First-principles data

At the a calculation of effective masses (r2SCAN on HSE06's structure, without spin-orbit coupling) level, NbSiO<sub>4</sub> (space group Pmmn, #59) shows a distance from the electrons' edge to the other spin's of 0.00 eV, an electrons' distance to the next band at their edge of 0.55 eV, a holes' least distance to the next band, among the states near their edge of 0.00 eV, a hole mass in the lightest direction of 1.17 mₑ, a distance from the holes' edge to the other spin's of 0.00 eV and a holes' distance to the next band at their edge of 0.00 eV. At the a calculation of effective masses (r2SCAN on HSE06's structure, without spin-orbit coupling) level, K<sub>2</sub>MgSnTe<sub>4</sub> (space group I-42m, #121) shows a distance from the electrons' edge to the other spin's of 0.00 eV, an electrons' distance to the next band at their edge of 2.25 eV, a holes' least distance to the next band, among the states near their edge of 0.01 eV, a hole mass in the lightest direction of 0.63 mₑ, a hole mass in the heaviest direction of 1.31 mₑ and a distance from the holes' edge to the other spin's of 0.00 eV. At the a calculation of effective masses (r2SCAN on HSE06's structure, without spin-orbit coupling) level, LiTl(CN)4 (space group P-43m) shows a distance from the electrons' edge to the other spin's of 0.00 eV, an electrons' distance to the next band at their edge of 2.15 eV, a holes' least distance to the next band, among the states near their edge of 0.00 eV, a hole mass in the lightest direction of 11.14 mₑ, a hole mass in the heaviest direction of 11.14 mₑ and a distance from the holes' edge to the other spin's of 0.00 eV. According to a calculation of effective masses (r2SCAN on HSE06's structure, without spin-orbit coupling), Ba<sub>3</sub>WO<sub>6</sub> (space group Fm-3m, #225) has a distance from the electrons' edge to the other spin's of 0.00 eV, an electrons' distance to the next band at their edge of 1.44 eV, a holes' least distance to the next band, among the states near their edge of 0.00 eV, a hole mass in the lightest direction of 3.40 mₑ, a hole mass in the heaviest direction of 3.40 mₑ and a distance from the holes' edge to the other spin's of 0.00 eV. At the a calculation of effective masses (r2SCAN on HSE06's structure, without spin-orbit coupling) level, moissanite-6H (SiC) shows a distance from the electrons' edge to the other spin's of 0.00 eV, an electrons' distance to the next band at their edge of 0.22 eV, a holes' least distance to the next band, among the states near their edge of 0.00 eV, a hole mass in the lightest direction of 1.19 mₑ, a hole mass in the heaviest direction of 1.21 mₑ and a distance from the holes' edge to the other spin's of 0.00 eV. Measurements on it find a hole mass of 1 m_e (6H). At the a calculation of effective masses (r2SCAN on HSE06's structure, without spin-orbit coupling) level, RuP3 (space group P-1) shows a distance from the electrons' edge to the other spin's of 0.00 eV, an electrons' distance to the next band at their edge of 0.51 eV, a holes' least distance to the next band, among the states near their edge of 0.18 eV, a hole mass in the lightest direction of 0.75 mₑ, a hole mass in the heaviest direction of 5.74 mₑ and a distance from the holes' edge to the other spin's of 0.00 eV. At the a calculation of effective masses (r2SCAN on HSE06's structure, without spin-orbit coupling) level, Sr<sub>4</sub>AsI<sub>5</sub> (space group C2/m, #12) shows a distance from the electrons' edge to the other spin's of 0.00 eV, an electrons' distance to the next band at their edge of 1.10 eV, a holes' least distance to the next band, among the states near their edge of 0.18 eV, a hole mass in the lightest direction of 0.48 mₑ, a distance from the holes' edge to the other spin's of 0.00 eV and a holes' distance to the next band at their edge of 0.27 eV. According to a calculation of effective masses (r2SCAN on HSE06's structure, without spin-orbit coupling), Hf<sub>3</sub>SnO<sub>8</sub> (space group P2, #3) has a distance from the electrons' edge to the other spin's of 0.00 eV, an electrons' distance to the next band at their edge of 1.12 eV, a holes' least distance to the next band, among the states near their edge of 0.02 eV, a hole mass in the lightest direction of 2.01 mₑ, a hole mass in the heaviest direction of 6.39 mₑ and a distance from the holes' edge to the other spin's of 0.00 eV. At the a calculation of effective masses (r2SCAN on HSE06's structure, without spin-orbit coupling) level, Sr<sub>3</sub>P<sub>2</sub>O<sub>2</sub>S<sub>6</sub> (space group P-3m1, #164) shows a distance from the electrons' edge to the other spin's of 0.00 eV, an electrons' distance to the next band at their edge of 1.46 eV, a holes' least distance to the next band, among the states near their edge of 0.30 eV, a hole mass in the lightest direction of 0.55 mₑ, a hole mass in the heaviest direction of 10.62 mₑ and a distance from the holes' edge to the other spin's of 0.00 eV. According to a calculation of effective masses (r2SCAN on HSE06's structure, without spin-orbit coupling), BaSr<sub>2</sub>Nb<sub>2</sub>O<sub>8</sub> (space group R-3m, #166) has a distance from the electrons' edge to the other spin's of 0.00 eV, an electrons' distance to the next band at their edge of 0.42 eV, a holes' least distance to the next band, among the states near their edge of 0.01 eV, a hole mass in the lightest direction of 1.47 mₑ, a hole mass in the heaviest direction of 2.77 mₑ and a distance from the holes' edge to the other spin's of 0.00 eV. At the a calculation of effective masses (r2SCAN on HSE06's structure, without spin-orbit coupling) level, AlSiCN (space group P3m1, #156) shows a distance from the electrons' edge to the other spin's of 0.00 eV, an electrons' distance to the next band at their edge of 4.74 eV, a holes' least distance to the next band, among the states near their edge of 0.00 eV, a hole mass in the lightest direction of 0.77 mₑ, a hole mass in the heaviest direction of 4.95 mₑ and a distance from the holes' edge to the other spin's of 0.00 eV. At the a calculation of effective masses (r2SCAN on HSE06's structure, without spin-orbit coupling) level, CdGaAlSe4 (space group I-4) shows a distance from the electrons' edge to the other spin's of 0.00 eV, an electrons' distance to the next band at their edge of 1.48 eV, a holes' least distance to the next band, among the states near their edge of 0.00 eV, a hole mass in the lightest direction of 1.10 mₑ, a hole mass in the heaviest direction of 1.53 mₑ and a distance from the holes' edge to the other spin's of 0.00 eV. At the a calculation of effective masses (r2SCAN on HSE06's structure, without spin-orbit coupling) level, GaAlN<sub>2</sub> (space group P3m1, #156) shows a distance from the electrons' edge to the other spin's of 0.00 eV, an electrons' distance to the next band at their edge of 2.84 eV, a holes' least distance to the next band, among the states near their edge of 0.00 eV, a hole mass in the lightest direction of 1.35 mₑ, a hole mass in the heaviest direction of 3.31 mₑ and a distance from the holes' edge to the other spin's of 0.00 eV. According to a calculation of effective masses (r2SCAN on HSE06's structure, without spin-orbit coupling), palmierite-type Sr<sub>3</sub>V<sub>2</sub>O<sub>8</sub> has a distance from the electrons' edge to the other spin's of 0.00 eV, an electrons' distance to the next band at their edge of 0.44 eV, a holes' least distance to the next band, among the states near their edge of 0.00 eV, a hole mass in the lightest direction of 2.79 mₑ, a hole mass in the heaviest direction of 3.22 mₑ and a distance from the holes' edge to the other spin's of 0.00 eV. At the a calculation of effective masses (r2SCAN on HSE06's structure, without spin-orbit coupling) level, zinc-blende GeSi (space group F-43m) shows a distance from the electrons' edge to the other spin's of 0.00 eV, an electrons' distance to the next band at their edge of 0.74 eV, a holes' least distance to the next band, among the states near their edge of 0.00 eV, a hole mass in the lightest direction of 0.26 mₑ, a hole mass in the heaviest direction of 0.26 mₑ and a distance from the holes' edge to the other spin's of 0.00 eV. At the a calculation of effective masses (r2SCAN on HSE06's structure, without spin-orbit coupling) level, BaZnCl<sub>4</sub> (space group Pnna, #52) shows a distance from the electrons' edge to the other spin's of 0.00 eV, an electrons' distance to the next band at their edge of 0.66 eV, a holes' least distance to the next band, among the states near their edge of 0.00 eV, a hole mass in the lightest direction of 4.71 mₑ, a hole mass in the heaviest direction of 6.22 mₑ and a distance from the holes' edge to the other spin's of 0.00 eV.